DFT results

Formula; Space group; System; Method; Remark; Result
MnAsSe₂S₂; P1̄; -; rev-vdW-DF2; -; ΔEf -0.34 eV per atom
BaZnCr2O8; R-3; neutral Zn-on-Cr antisite, 36-atom cell, from the pure elements; r2SCAN+rVV10; doubtful; defect formation enthalpy ΔHf 9.40 eV
La2Cu2Ga; C2/m; Au substituting for Cu, 1 in 14; PBEsol; -; D(E) averaged from about 0.4 eV below to about 0.4 eV above EF 0.885 states/eV per atom
VS₂N₃Cl₂; P1̄; P_{N} center (next to 1 S and 1 V), 16.7% P doping; HSE06+D3(BJ); doubtful: differences from other cells or methods may come from unequal k-meshes, smearings or other settings; highest spin moment of any atom 1.030 Bohr magnetons
tetragonal SRO; I4/mcm; Si_{O} center (6-fold site), 1 out of 24; PBEsol; -; ΔE_sub 5.87 eV
BiSbSe2Te; R3m; Ti substituting for Sb, 14.3% Ti; rev-vdW-DF2; doubtful: the moment doesn't fit the electron count, so bands are partly filled on this k-mesh; "total magnetization of the cell 0.745 Bohr magnetons; highest spin moment of any atom 0.412 Bohr magnetons"
ordered Hf₁.₅Ti₀.₅Pd(110) slab; P4mm; film thickness 4.6 Å; r2SCAN+SOC; doubtful: it includes the strain energy of another functional's geometry; surface energy γ 1.94 J/m²
La₃Zn₂Al; -; film, in (110) orientation,, approx. thickness 13 Å, Cd instead of the outermost Al; r²SCAN; -; WF 3.06 eV